Computed values

We ran r2SCAN on a N–Cl defect pair (N_O–Cl_O) in alpha-aluminum oxide (q = +2) and found that its Bader effective charge of an individual Al atom at a distance of 2.7 Å from the defect center is 2.50 e, its Bader effective charge of an individual Al atom at a distance of 2.8 Å from the defect center is 2.49 e, its Bader effective charge of an individual O atom at a distance of 3.0 Å from the defect center is -1.67 e, its Bader effective charge of an individual O atom at a distance of 3.1 Å from the defect center is -1.68 e, its ⟨q_Bader⟩ over 2 O atoms at 3.2 Å from the defect centre is -1.67 e and its Bader effective charge of an individual O atom at a distance of 3.3 Å from the defect center is -1.67 e.
When a surface Al atom (bonded to 3 N, and to C of the adsorbate; 0.1 Å above the adsorbate-free surface's top heavy atom; one of 2 alike) beside intact adsorbed InMe3 on clean AlN(10-10) surface (surface coverage 1.08 nm⁻²) is calculated with r²SCAN on r²SCAN+rVV10 geometries (remark: partly dissociated, with a bond stretched by over 18%; at best metastable, as a reacted form is lower), the Al Bader charge (ground state) is 2.38 e and the Al Bader charge (core-hole state, incl. hole charge) is 2.58 e.
When a surface Al atom (bonded to 6 Ru and 4 Al, and to Al of the adsorbate; 0.1 Å below the adsorbate-free surface's top heavy atom) beside intact adsorbed AlMeCl2 on clean RuAl(110) surface (surface coverage 1.00 nm⁻²) is calculated with r²SCAN on r²SCAN+rVV10 geometries (remark: at best metastable, as a reacted form is lower), the Al Bader charge (ground state) is 1.75 e and the Al Bader charge (core-hole state, incl. hole charge) is 0.15 e.